First-principles data

| crystal | space group | system | functional | result |
|---|---|---|---|---|
| Li2O5Si2 | No. 37 | +2% biaxial strain in the (001) plane | GLLB-SC | calculated electronic band gap 9.16 eV |
| Ga2In6S3Se5 | No. 156 | -3% uniaxial strain along [1-100] | PBE+D3(BJ) | a-axis lattice constant 3.830 Å; unit-cell edge length c 32.71 Å; theoretical density 5.171 g/cm³; average nearest-neighbour interatomic distance 2.551 Å; shortest Ga–neighbor distance in the first coordination shell 2.490 Å; largest Ga–ligand distance in the first coordination shell 2.627 Å |
| Ba3ZrTi2O9 | Cmmm | +1.6% uniaxial strain along [100], other dimensions held | rigid-ion Morse (force field) | strain energy 3.194 meV/atom; σ (uniaxial, tension positive) 4.666 GPa |
| CdZnSSe | Pmm2 | - | DFT (PBE) | theoretical density 4.877 g/cm³; average nearest-neighbour interatomic distance 2.460 Å; a-axis lattice constant 4.069 Å; lattice constant b 4.117 Å; unit-cell edge length c 5.871 Å; ⟨d⟩ from the Cd site to its 6 NNs 3.075 Å |